First-principles data

crystal & symmetry & case & observed & theory & result \\
\hline
Ni$_2$SiAs & No. 31 & - & - & r2SCAN & volume 13.1 Å³ per atom \\
InSnGeAs & Pmn21 & (010) surface & - & r2SCAN+rVV10 & surface energy 0.67 J/m² \\
Y$_4$InN$_3$ & No. 194 & - & - & r2SCAN & phonon-limited resistivity at 300 K along the best direction in r2SCAN 19.73 μΩ cm; ratio of the highest to the lowest resistivity by direction in r2SCAN 22.38; phonon-limited resistivity at 77 K by Ziman's formula in r2SCAN 5.34 μΩ cm; rise of the phonon-limited resistivity with temperature at 300 K in r2SCAN 0.370 % per K; Drude lifetime of the electrons at 300 K in r2SCAN 12.7 fs; plasma energy in r2SCAN 3.65 eV \\
BeB$_4$S$_7$ & No. 5 & temperature: 300 & - & Boltzmann equation in the hybrid HSE06 & mean lattice thermal conductivity in HSE06 at 300 K 46.1 W/(m K); lattice thermal conductivity in its worst direction at 300 K by the Boltzmann equation in HSE06 42.51 W/(m K); ratio of the best direction's lattice thermal conductivity to the worst's at 300 K by the Boltzmann equation in HSE06 1.20; mean width of the phonons, as a share of their frequency, at 300 K by the Boltzmann equation in HSE06 0.37 %; share of the lattice thermal conductivity that is tunnelling between modes at 300 K by the Boltzmann equation in HSE06 0.36 % \\
LaWN3 & R3c & temperature: 600, bands: hse06, carriers: holes, doping: 19 & - & perturbation theory (r2SCAN) & electronic permittivity, as AMSET was given it 11.5 \\
manganous sulfide (MnS) & No. 194 & - & MnS (Fm-3m): bulk modulus 72 GPa & r2SCAN & bulk modulus 79 GPa \\
CuGaGe$_2$P$_4$ & No. 121 & - & - & HSE06 & highest vibration at Γ, without the longitudinal shift, in HSE06 399 cm⁻¹; strength of the strongest infrared line in HSE06 880 km/mol per formula unit; strength per volume of all the infrared lines in HSE06 10.60 km/mol per Å³; share of the strongest infrared line in the strength of all, in HSE06 53 %; frequency of the strongest infrared line in HSE06 377 cm⁻¹ \\
MgRhB$_4$ & No. 65 & - & - & LDA & shear modulus 135 GPa; Young's modulus 336 GPa \\
Mn$_2$PdO$_6$ & No. 60 & - & - & r2SCAN+U & volume 9.6 Å³ per atom \\
α-PbO2-type GeO2 & Pbcn & temperature: 300, bands: hse06, carriers: electrons, doping: 19 & - & r2SCAN's bands fitted to HSE06's (with spin-orbit coupling) & band gap of the bands used, in HSE06 with spin-orbit coupling 3.98 eV \\
BeW6O12 & P1 & - & - & HSE06 & calculated band gap 2.39 eV \\
AlC$_6$As & No. 186 & - & - & r2SCAN & density 2.10 g/cm³; energy above competing phases 1141 meV/atom; cohesive energy 5.53 eV/atom \\